Task: estimate the PBE+U result for rhombohedral Li3Fe3TiO8 (lithium iron titanium oxide) (R-3m, no. 166).
Answer: average volume per atom 10.1 Å³/atom

Q: What does LDA give for InGaPI (P4mm)?
A: The average volume per atom is 25.7 Å³/atom.

Q: What does rigid-ion Morse (force field) give for tetragonal Sr2TiSnO6 (strontium titanium tin oxide) (I4/m, no. 87) ([001] axis strained uniaxially by +0.8%)?
A: The average volume per atom is 12.8 Å³/atom.

Q: What does PET-OMAD-S+D3(BJ) (machine-learned potential) give for Sn2Pt2S7Se (P3m1) (-2.25% biaxial strain in the (0001) plane) (remark: doubtful: it relaxed to a cell whose proportions differ from the given one's by over 8%)?
A: The average volume per atom is 18.4 Å³/atom.